Calculated properties

baddeleyite-type hafnium(IV) oxide, Ni on the Hf site (Ni_Hf), charge +2, spin 1, about C1 symmetry, nucleus: O with 1 Ni at 1.94 Å and 2 Hf at 2.33 to 2.48 Å, with the most spin
functional: PBEsol on HSE06 geometries
remark: a lower, rearranged state exists
isotropic part of the ¹⁷O hyperfine tensor: -14.2 MHz
oxygen-17 anisotropic hyperfine constant b, defined by A∥ = a + 2b: -34.8 MHz
e²qQ/h for ¹⁷O: -3.65 MHz
integrated spin magnetization in the atom's Voronoi volume: 0.661 electrons

α-quartz silicon(IV) oxide, N-As pair (N_O–As_Si), charge -1, spin 1/2, about C1 symmetry, nucleus: O with 1 Si at 1.60 Å and 1 As at 1.95 Å, 1.95 Å from the atom with the most spin
functional: r²SCAN on HSE06 geometries
remark: this charge is never the stable one; in a test radical the isotropic part was over 25% off the all-electron value
isotropic part of the ¹⁷O hyperfine tensor: -118 MHz
oxygen-17 anisotropic hyperfine constant b, defined by A∥ = a + 2b: -39.5 MHz

wurtzite ZnO [P63mc], Sn on Zn's site next to a vacancy of Zn, charge +1, spin 1/2, about C1 symmetry, nucleus: O with 4 Zn at 1.96 to 1.99 Å, 3.0 Å from the atom with the most spin
functional: DD-PBE0 on HSE06 geometries
isotropic part of the ¹⁷O hyperfine tensor: -4.41 MHz
oxygen-17 anisotropic hyperfine constant b, defined by A∥ = a + 2b: -6.51 MHz
e²qQ/h for ¹⁷O: -0.54 MHz
integrated spin magnetization in the atom's Voronoi volume: 0.035 electrons

A-lanthanum sesquioxide, H-vacancy pair (H_i–v_O), charge -2, spin 3/2, on the O site with 4 La at a mean 2.39 Å, about C3v symmetry, nucleus: O with 6 La at 2.68 to 2.83 Å, 6.52 Å from the atom with the most spin, mean of 3 alike
functional: PBEsol on HSE06 geometries
remark: the ground state is unsure
isotropic part of the ¹⁷O hyperfine tensor: -2.05 MHz
oxygen-17 anisotropic hyperfine constant b, defined by A∥ = a + 2b: -0.33 MHz
e²qQ/h for ¹⁷O: 0.52 MHz
integrated spin magnetization in the atom's Voronoi volume: 0.011 electrons

monoclinic hafnium zirconate (HfZrO4) [No. 7], Ti on the Hf site (Ti_Hf), polar orthorhombic phase, Hf and Zr in alternate (001) planes, charge -1, spin 1/2, about C1 symmetry, nucleus: O with 2 Zr at 2.12 to 2.24 Å, 1 Ti at 2.14 Å and 1 Hf at 2.21 Å, 2.14 Å from the atom with the most spin
functional: PBEsol on HSE06 geometries
isotropic part of the ¹⁷O hyperfine tensor: 2.68 MHz
oxygen-17 anisotropic hyperfine constant b, defined by A∥ = a + 2b: -1.96 MHz
e²qQ/h for ¹⁷O: -0.66 MHz
integrated spin magnetization in the atom's Voronoi volume: 0.018 electrons

β-gallium sesquioxide, W on the Ga site (W_Ga), charge +2, spin 1/2, on the Ga site with 6 O at a mean 2.00 Å, about Cs symmetry, nucleus: O with 1 W at 1.91 Å and 2 Ga at 1.93 Å, 1.91 Å from the atom with the most spin
functional: HSE06
isotropic part of the ¹⁷O hyperfine tensor: 2.89 MHz
oxygen-17 anisotropic hyperfine constant b, defined by A∥ = a + 2b: 1.71 MHz
e²qQ/h for ¹⁷O: 3.90 MHz
EFG asymmetry parameter η: 0.21
integrated spin magnetization in the atom's Voronoi volume: -0.005 electrons
integrated s spin density inside the atomic PAW sphere: -0.001 electrons

α-aluminum(III) oxide, N-N pair (N_O–N_O), charge -1, spin 1/2, about C1 symmetry, nucleus: O with 4 Al at 1.86 to 1.99 Å, 2.74 Å from the atom with the most spin
functional: r²SCAN on HSE06 geometries
remark: in a test radical the isotropic part was over 25% off the all-electron value
isotropic part of the ¹⁷O hyperfine tensor: -11.6 MHz
oxygen-17 anisotropic hyperfine constant b, defined by A∥ = a + 2b: -4.32 MHz

HfSiO4 [I41/amd], vacancy of O, charge -1, spin 1/2, about Cs symmetry, nucleus: O with 1 Si at 1.69 Å and 2 Hf at 2.09 to 2.23 Å, 3.94 Å from the atom with the most spin, mean of 2 alike
functional: DD-PBE0 on HSE06 geometries
remark: this charge is never the stable one
isotropic part of the ¹⁷O hyperfine tensor: -11.3 MHz
oxygen-17 anisotropic hyperfine constant b, defined by A∥ = a + 2b: -1.56 MHz
integrated spin magnetization in the atom's Voronoi volume: 0.011 electrons

rutile (titanium(IV) oxide), missing O atom (v_O), charge 0, spin 1, about C1 symmetry, nucleus: O with 3 Ti at 1.75 to 2.03 Å, 5.78 Å from the atom with the most spin
functional: PBEsol on HSE06 geometries
isotropic part of the ¹⁷O hyperfine tensor: 1.96 MHz
oxygen-17 anisotropic hyperfine constant b, defined by A∥ = a + 2b: -0.72 MHz
e²qQ/h for ¹⁷O: 1.09 MHz
integrated spin magnetization in the atom's Voronoi volume: 0.011 electrons

monoclinic indium gallium zinc oxide (InGaZnO4) [No. 10], Fe on the Ga site (Fe_Ga), Ga and Zn ordered in rows, charge 0, spin 5/2, about Cs symmetry, nucleus: O with 1 Ga at 1.87 Å, 2 Zn at 1.98 Å and 1 Fe at 2.17 Å, 2.17 Å from the atom with the most spin
functional: r²SCAN on HSE06 geometries
remark: in a test radical the isotropic part was over 25% off the all-electron value
isotropic part of the ¹⁷O hyperfine tensor: -8.37 MHz
oxygen-17 anisotropic hyperfine constant b, defined by A∥ = a + 2b: -2.90 MHz

bixbyite diindium trioxide, Ca on the In site (Ca_In), charge 0, spin 1/2, on the In site with 6 O at a mean 2.18 Å, about C1 symmetry, nucleus: O with 4 In at 2.13 to 2.29 Å, 2.73 Å from the atom with the most spin
functional: HSE06
remark: a lower, rearranged state exists
isotropic part of the ¹⁷O hyperfine tensor: -11.7 MHz
oxygen-17 anisotropic hyperfine constant b, defined by A∥ = a + 2b: -15.8 MHz
e²qQ/h for ¹⁷O: -1.66 MHz
EFG asymmetry parameter η: 0.38
integrated spin magnetization in the atom's Voronoi volume: 0.089 electrons
integrated s spin density inside the atomic PAW sphere: 0.002 electrons

m-zirconium(IV) oxide, H-N pair (H_i–N_O), charge +1, spin 1/2, on the O site with 3 Zr at a mean 2.09 Å, about C1 symmetry, nucleus: O with 3 Zr at 2.05 to 2.20 Å, 2.64 Å from the atom with the most spin
functional: r²SCAN on HSE06 geometries
remark: this charge is never the stable one; in a test radical the isotropic part was over 25% off the all-electron value
isotropic part of the ¹⁷O hyperfine tensor: -21.6 MHz
oxygen-17 anisotropic hyperfine constant b, defined by A∥ = a + 2b: -11.8 MHz

β-Si3N4 [P63/m], O on N's site next to a vacancy of N, charge -1, spin 1/2, on the N site with 3 Si at a mean 1.73 Å and the N site with 3 Si at a mean 1.74 Å, about Cs symmetry, nucleus: O with 2 Si at 1.64 to 1.65 Å, part of the defect, 2.77 Å from the atom with the most spin
functional: r²SCAN on HSE06 geometries
remark: in a test radical the isotropic part was over 25% off the all-electron value
isotropic part of the ¹⁷O hyperfine tensor: -25.4 MHz
oxygen-17 anisotropic hyperfine constant b, defined by A∥ = a + 2b: -2.24 MHz

cubic yttrium sesquioxide, vacancy-vacancy pair (v_O–v_O), charge -1, spin 1/2, about C2 symmetry, nucleus: O with 4 Y at 2.22 to 2.30 Å, 4.54 Å from the atom with the most spin, mean of 2 alike
functional: HSE06
isotropic part of the ¹⁷O hyperfine tensor: -6.24 MHz
oxygen-17 anisotropic hyperfine constant b, defined by A∥ = a + 2b: -1.49 MHz
e²qQ/h for ¹⁷O: -1.01 MHz
EFG asymmetry parameter η: 0.81
integrated spin magnetization in the atom's Voronoi volume: 0.032 electrons
integrated s spin density inside the atomic PAW sphere: 0.001 electrons